1. amorphous oxide with a metal composition of In:Ga:Zn = 1:1:2, O atom (bonded to 1 In and 2 Ga; 3.20 Å from the defect) at an O vacancy (charge 0; the missing O was bonded to 1 In, 1 Ga and 2 Zn; nearest metals Zn at 1.8 Å, Ga at 2.1 Å, In at 2.5 Å, Zn at 2.6 Å and Zn at 2.9 Å): LAK on r²SCAN geometries (remark: such values missed their lab check; a learned potential made the glass) quadrupole coupling C_Q of ¹⁷O 4.08 MHz
2. interstitial H atom in the vicinity of the a-HfO2/a-In2O3 interface, distance to interface 2 = 2.1 Å, in a-In2O3, CN(O) = 1 at q = +1, CN(In) = 1 at q = -1: r²SCAN (remark: one site in one model; one charge is only metastable; includes a wider rearrangement of the stack; not converged with the cell's size; its depth differs with its charge; the same calculation in HSE06 missed its lab check) transition level above valence band of amorphous In2O3 (+1/-1) 2.91 eV
3. two-step thermal ALD of PtSi on the Si termination of PtSi(011) (axis convention b < a < c) with the Pt(PF3)4 half-cycle followed by the Si2H6 half-cycle, doses: 10 Pa for 2 s then 100 Pa for 10 s, with 5 s purges: a mean-field microkinetic model on rev-vdW-DF2 (worse than guessing on published processes) (remark: this model missed its lab check; growth from the precursor alone may be false; its growth probably isn't truly self-limited; saturation is unsure, as dense layers rebuild the surface; no growth of PtSi; that may be false, as this functional puts deposition too far uphill) net Pt growth per cycle (100 °C) 0.00 atoms/nm², net Si growth per cycle (100 °C) 0.00 atoms/nm²
4. AlH2(N(CH3)3)* on mixed Al/Sc-terminated Al3Sc(111): rev-vdW-DF2 net Bader charge on the adsorbate -0.07 e, work function change on adsorption (one adsorbate per 1.16 nm²) -1.16 eV, highest harmonic wavenumber of the adsorbate 3048 cm-1
5. the reaction CH3OH* → CH3O* + H* on Al/Ni-terminated NiAl(110): harmonic transition-state theory on rev-vdW-DF2 (remark: this method missed its lab check on barriers) log10 of the forward rate constant in s⁻¹ (200 °C) 8.7, log10 of the forward rate constant in s⁻¹ (300 °C) 9.3, log10 of the forward rate constant in s⁻¹ (400 °C) 9.8, log10 of the backward rate constant in s⁻¹ (300 °C, per site at unit coverages) 4.0, log10 of the reaction probability per collision from the gas (300 °C) -0.8
6. bare RuAl (110) substrate, surface Ru atom (bonded to 6 Al and 4 Ru, and to N of the adsorbate; 0.2 Å above the adsorbate-free surface's top heavy atom) beside intact adsorbed NF3, surface coverage 1.00 nm⁻²: RPBE ΔSCF on r²SCAN+rVV10 geometries (remark: its lab check passed, but had no case like this; its calibration, in a metal, may not carry over; at best metastable, as a reacted form is lower) core-level Ru 3d5/2 binding energy (from the Fermi level, calibrated to one measured line) 279.03 eV
7. Hf0.5Zr0.5O2:(Ba,Ta) in the polar Pca2₁ phase, on 6.25% and 12.5% of cation sites respectively, relaxed lattice parameters and positions (zero stress), one Hf13Zr13Ta4Ba2O64 SQS, no configurational averaging: HSE06 (remark: not checked against measurements) Hill bulk modulus 143 GPa, Hill shear modulus 90 GPa
8. cyclo[CH(SiCl2)CHCHCHCH]* → Cp* + SiCl2* (* = adsorbed) on Si-terminated tetragonal MoSi2(112): optB88-vdW//rev-vdW-DF2 (remark: not checked against measurements; the surface itself rearranges) reaction energy (each species adsorbed separately) 0.57 eV
9. CH2ClCH2Cl → CH2ClCHCl + H (gas phase), parent molecule: 1,2-dichloroethane: ωB97M-V//ωB97X-D3(BJ) (remark: not checked against measurements) bond dissociation energy at 0 K 4.10 eV
10. amorphous InGaZnO4, O atom (bonded to 2 Ga and 1 Zn at 1.88 to 1.94 Å), defect-free, quenched sample 3: HSE06 on r²SCAN geometries (remark: such values missed their lab check; a learned potential made the glass) quadrupole coupling C_Q of ¹⁷O 5.44 MHz
11. Ir in Fm-3m, randomly placed interstitial O atoms, defect-to-lattice-site ratio 5.8:100: r²SCAN on PBEsol geometries density of states at the Fermi level 0.88 states/(eV atom)
12. α-Al2O3 in R-3c, vacancy of O next to a vacancy of O, in its lowest form at each charge: HSE06 (remark: not checked against measurements) change in formation energy at a hydrostatic volume change of -1.5% (charge +2, Fermi level at the valence band top) 71 meV, change in formation energy at a hydrostatic volume change of +1.5% (charge +2, Fermi level at the valence band top) -82 meV, change in formation energy at -2% biaxial strain in the (001) plane (charge +2, Fermi level at the valence band top) 196 meV, change in formation energy at +2% biaxial strain in the (001) plane (charge +2, Fermi level at the valence band top) 106 meV, change in formation energy at -1% strain under uniaxial stress along [100] in the most favourable orientation (charge +2, Fermi level at the valence band top) 17 meV, change in formation energy at +1% strain under uniaxial stress along [100] in the most favourable orientation (charge +2, Fermi level at the valence band top) -4 meV
13. polar orthorhombic Hf0.5Zr0.5O2 containing Sn on 6.25% of cation sites and uncompensated V_O on 1.56% of O sites, relaxed lattice parameters and positions (zero stress), one Hf15Zr15Sn2O63 SQS, no configurational averaging: PBEsol (remark: not checked against measurements) calculated band gap (counting any defect levels) 2.50 eV
14. imidazole adsorbed on diamond(100)-(2×1), with one H on each dimer atom, coverage 0.99 × 10¹⁴ cm⁻², molecular state: HSE06-D3//r²SCAN+rVV10 (remark: not checked against measurements) adsorption energy (negative if bound) -0.37 eV
15. HF on hydroxyl-covered wurtzite ZnO (10-10) with μ1-OH, bridging OH and H2O densities of 3.0, 3.0 and 3.0 nm⁻², respectively, coverage 0.75 × 10¹⁴ cm⁻², molecular state: r²SCAN+rVV10 (remark: at best metastable, as a reacted form is lower in r2SCAN+rVV10) net Bader charge on the adsorbate -0.08 e, vacuum level shift on adsorption 0.44 eV
16. sublimation Ti2(C10H15N)2(NMe2)4(s) → Ti2(C10H15N)2(NMe2)4(g) (C10H15N has SMILES [N-2]C12CC3CC(CC(C3)C1)C2), crystalline molecular solid, P21/c symmetry, primitive-cell Z = 2: rev-vdW-DF2 (remark: this method missed its lab check on differences between like compounds; this functional's sublimation energies depend on the pseudopotentials) static sublimation energy (no vibrations) 175.0 kJ/mol, sublimation enthalpy at 298 K (estimated as the static energy minus 2RT) 170.0 kJ/mol, energy to separate the crystal into unrelaxed molecules 181.4 kJ/mol, energy change of a free molecule on relaxing from its shape in the crystal -6.4 kJ/mol
17. Rh in Fm-3m, Al-O pair (Al on Rh's site and interstitial O), 108-atom host supercell, defects separated by 1.76 Å, no host atom adjacent to both, 3 rhodium atoms next to the oxygen: RPBE on rescaled r²SCAN geometries (remark: not checked against measurements; the interaction reaches far, so further shells and periodic images may matter) binding energy (positive if they attract) 0.799 eV
18. SnO2 (P42/mnm) with P on 4.17% of the Sn sites (1.1×10²¹ cm⁻³), periodic array of neutral dopants, at the undoped r2SCAN lattice, no spin-orbit coupling: TASK on r²SCAN geometries (remark: not checked against measurements) dopant scattering potential for electrons (rms matrix element times cell volume, between states 0.65 Å⁻¹ apart and 1.50 eV from the band edge) 2 eV Å³
19. Si-O bond breaking by H2SO4(aq) in SiO2 modeled as a SiF3-OSi(OH)3 cluster, 3 more waters included explicitly, 1 mol dm⁻³ etchant with its components already associated, proceeds associatively, not by the lowest path found: r²SCAN-D4/SMD//B3LYP-D4 (remark: this method missed its lab check; rough, as a constrained structure stands in for a saddle) Gibbs energy barrier at 25 °C (largest rise from the reactants or any minimum reached first) 53.4 kJ/mol
20. bare Ru(0001), O atom (bonded to 3 Ru of the surface) of reacted N2O (split into N2 (on Ru) and O (on Ru)), coverage 0.99 per nm²: PBEsol ΔSCF on r²SCAN+rVV10 geometries (remark: other products may be lower) core-level O 1s binding energy (from the Fermi level, calibrated to one measured line) 530.66 eV
21. pair of bare Ru(0001) and, as its reference, amorphous HfO2 with 6.7 OH/nm², initial uptake of HfI4 after the inhibitor acetylacetone (enol) (100 Pa; a layer with a one-molecule gap in each cell wherever it stays), under 10 Pa of precursor: transition-state theory on r²SCAN+rVV10 (no better than guessing on published processes) (remark: this method missed its lab check on sticking probabilities; first steps on ideal surfaces, not a film's selectivity; one patch of a glass that a learned potential made; the limits are for a further step that takes 1 s or no time; this approach missed its lab check on selectivity; uptake on HfO2 is rough; uptake on Ru(0001) may be too high) lower limit of log10 of the uptake rate on Ru(0001) over that on HfO2 (150 °C) 0.0, upper limit of log10 of the uptake rate on Ru(0001) over that on HfO2 (150 °C) 3.4
22. gas-phase dissociation GeMe(SiH3)⁺ → GeMe + SiH3⁺: ωB97M-V//ωB97X-D3(BJ) (remark: not checked against measurements) dissociation energy at 0 K 2.70 eV
23. clean (100) surface of TiN, reaction WF6 → WF6* (between the inhibitors) at a full inhibitor layer of aniline (bound by aniline → C6H6N* + ½ H2; 4.5 per nm²), less one molecule per cell,, surface cell area 1.78 nm², p = 10 Pa: transition-state theory on optB88-vdW//r²SCAN+rVV10 (remark: not checked against measurements; from a constrained structure, not a true saddle; the adsorbed precursor is ionized, so this holds only at about one per cell; the top may be a constrained point on the way into the layer; with estimated vibrations) log10 of the rate constant of the reaction from the adsorbed state in s⁻¹ (400 °C) 10.1
24. 4H-SiC, Al–H complex (Al_Si–H_i), most favourable atomic arrangement for each defect charge: HSE06 (remark: the pair may not be bound; not checked against measurements) transition level above valence band (0/-2) 2.58 eV, pressure coefficient of the transition level's height above the valence band (0/-2) 1 meV/GPa, pressure coefficient of the transition level's depth below the conduction band (0/-2) 1 meV/GPa
25. short-circuited Rh(110)/Hf0.5Zr0.5O2(001)/Rh(110) capacitor with a polar Pca2_1 film, 8-cation-layer film, cation-ordered, fcc Rh electrodes strained to the film's lattice, monodomain, sharp interfaces, polarization referenced to the cubic fluorite phase: PBEsol with a finer k-mesh on r²SCAN+rVV10 geometries (remark: the same calculation in r2SCAN+rVV10 missed its lab check; includes any change in the interface's bonding) change in the electron barrier on polarization switching (pointing away from the electrode minus toward it) -0.11 eV
26. the gas-phase dissociative electron attachment e⁻ + SnCl3(StBu) → SnCl2(StBu) + Cl⁻: PBE0-D3(BJ)//ωB97X-D3(BJ) (remark: not checked against measurements) thermochemical threshold energy at 0 K 0.01 eV
27. MgZnO2 in Pmc21, As on Zn's site, an ordered alloy: r²SCAN with HSE06 band edges (remark: an unsure finite-size correction; such peaks were too low in GaN) emission peak if radiative (electron capture at charge +3) 0.95 eV
28. O vacancy with added N near the amorphous HfO2/amorphous In3GaZn2O8 interface, distance from interface 1 into the amorphous In3GaZn2O8: 6.4 Å: HISS (remark: one site in one model; includes a wider rearrangement of the stack; not checked against measurements) binding energy (positive if bound) relative to a free N atom (charge +1 before and after) 2.99 eV
29. polar orthorhombic HfO2 with Si substituting for 3.12% of the cations, zero stress, single Hf31SiO64 SQS, homogeneous polarization switching via the tetragonal phase: HSE06 on r²SCAN+rVV10 geometries (remark: not checked against measurements) switching barrier 32.4 meV per formula unit
30. CH2CHCH adsorbate on Ni(111): rev-vdW-DF2 net Bader charge on the adsorbate -0.54 e, work function change on adsorption (one adsorbate per 0.85 nm²) -0.70 eV, highest harmonic wavenumber of the adsorbate 3014 cm-1
31. amorphous indium-gallium oxide (1:2 In:Ga), Ga atom (bonded to 5 O; 3.54 Å from the defect) at an O vacancy holding two H (charge +2; as one H on metal and a hydroxyl; the missing O was bonded to 1 In and 2 Ga; nearest metals Ga at 1.8 Å, In at 2.1 Å, Ga at 2.2 Å, In at 3.3 Å and Ga at 3.6 Å): HSE06 on r²SCAN geometries (remark: such values missed their lab check; a learned potential made the glass; the structure isn't a minimum in HSE06) quadrupole coupling C_Q of ⁷¹Ga 15.0 MHz
32. gas-phase ligand-exchange reaction Si(OCH3)4 + Si2H6 → SiH(OCH3)3 + CH3OSiH2SiH3: r²SCAN-D4//ωB97X-D3(BJ) (remark: not checked against measurements) activation enthalpy at 298 K (from separated reactants, singlet path) 102.9 kJ/mol